At the RPBE//rev-vdW-DF2 level, SiH<sub>3</sub>N(CH<sub>3</sub>)<sub>2</sub>(ads) → SiH<sub>2</sub>N(CH<sub>3</sub>)<sub>2</sub>(ads) + H(ads) on Si-terminated CoSi<sub>2</sub>(111), iPr-dad-precovered at 0.7 nm⁻² (1.49 nm² cell, iPr-dad: 1,4-diisopropyl-1,4-diazabutadiene) (remark: the clean surface was searched harder than the layer; the saddle is mainly another motion than the bond's breaking; the clean surface's cell may differ in width; the clean surface's value is doubtful) shows a change in transition-state energy from the clean surface, with both energies relative to the gas of 0.18 eV.

At the PBE0-D3(BJ)//ωB97X-D3(BJ) level, gaseous CrCp(NH2) (name: amido(cyclopentadienyl)chromium) (remark: not checked against measurements) shows a first vertical ionization energy of 6.83 eV, a first adiabatic ionization energy of 6.52 eV, an EA_ad of 0.30 eV and a negative-ion vertical detachment energy of 1.12 eV.

According to HSE06 on r2SCAN geometries, an O atom (bonded to 3 Ga; 3.85 Å from the defect) at interstitial H (charge +1; as a hydroxyl; nearest metals Ga at 2.5 Å, In at 2.6 Å, Ga at 2.6 Å, Ga at 2.7 Å and In at 2.8 Å) in a-In-Ga-O (cation ratio In:Ga = 1:5) (remark: such values missed their lab check; a learned potential made the glass) has a ¹⁷O QCC (C_Q) of 6.10 MHz.

According to optB88-vdW//rev-vdW-DF2, the dissociation of adsorbed Rh(CH<sub>2</sub>CHCH<sub>2</sub>)(CO)<sub>2</sub> into adsorbed Rh(CH<sub>2</sub>CHCH)(CO)<sub>2</sub> and H on Al/Rh-terminated RhAl(110) at a preadsorbed Rh coverage of 15.8 nm⁻² (1.01 nm² surface supercell) (remark: the same calculation in rev-vdW-DF2 missed its lab check on clean surfaces' barriers) has an E<sub>TS</sub> relative to the gas-phase reactant of -3.32 eV and a change in transition-state energy from the clean surface, with both energies relative to the gas of -1.62 eV.

According to HISS, V_Ga near the Al<sub>2</sub>SiO<sub>5</sub>/GaN(0001) interface (interface 1: Ga-polar GaN(0001) against Al<sub>2</sub>SiO<sub>5</sub>, site 0.8 Å into GaN with 3 N and 1 O neighbours) (remark: one site in one model; the defect moves or rebonds away from this site; includes a wider rearrangement of the stack; not converged with the cell's size; the same calculation in HSE06 missed its lab check) has a (+4/+3) charge transition level above the VBM of GaN of 0.60 eV and a (+3/+1) charge transition level above the VBM of GaN of 1.69 eV.

At the hybrid DFT (HSE06) level, Tc at the Ti position in rutile (O<sub>2</sub>Ti) (charge +1, spin 1, about C2 symmetry, nucleus: O with 2 Ti at 1.95 to 1.96 Å and 1 Tc at 1.99 Å, 1.99 Å from the atom with the most spin, mean of 2 alike) (remark: the sign means little, as η is near 1) shows a ¹⁷O nuclear quadrupole coupling e²Qq/h of -3.04 MHz and a η<sub>EFG</sub> of 0.90.

According to DD-r2SCAN, the Ga-Ti pair (Ga<sub>Mg</sub>–Ti<sub>Mg</sub>) in B1 MgO (minimum-energy configuration at every charge state) (remark: the supercell may bias an open shell's anisotropy; not checked against measurements) has a lowest (most negative or least positive) strain derivative of the formation energy among defect orientations, (001) biaxial tension, charge state +1, Fermi level at the valence band maximum of -63 meV/%, a max. slope of formation energy vs. (001) biaxial tensile strain across orientational variants of the defect, q = +1, E<sub>F</sub> = VBM of -50 meV/%, a strain derivative of the defect formation energy for uniaxial stress along [110] (tensile strain positive), charge state +1, E<sub>F</sub> at the VBM, minimum over defect orientations of -41 meV/% and a max ∂E<sub>form</sub>/∂ε for [110] uniaxial stress, tension positive, maximum taken over orientations, charge state q = +1, ε<sub>F</sub> = VBM of -18 meV/%.

According to PBEsol on HSE06+D3(BJ) geometries, an O dangling bond (backed by two Al) with F in place of the O (charge 0; 2.0 Å into the amorphous Al2O3 from the interface; nearest its centre are F at 0.0 Å, Al at 1.8 Å and Al at 2.0 Å) in a stack of 1L MoS<sub>2</sub> covered by amorphous Al<sub>2</sub>O<sub>3</sub> (remark: atoms' shifts narrowly missed their lab check; one small model of the interface) has an initial-state Al 2p BE with the defect minus that without it, for one atom 1.8 Å from the defect center of 0.21 eV, an initial-state Al 2p BE with the defect minus that without it, for one atom 2.0 Å from the defect center of 0.21 eV, an initial-state ΔBE(O 1s) due to the defect (single atom, lower ΔBE of 2 site types 2.6 Å from defect center) of 0.05 eV, an initial-state O 1s core-level shift (CLS) in binding energy due to the defect for a single atom at 2.6 Å from its centre (higher in value of 2 inequivalent sites there) of 0.13 eV, an initial-state O 1s BE with the defect minus that without it, for one atom 2.7 Å from the defect center of 0.07 eV and an initial-state O 1s BE with the defect minus that without it, for one atom 2.8 Å from the defect center of 0.05 eV.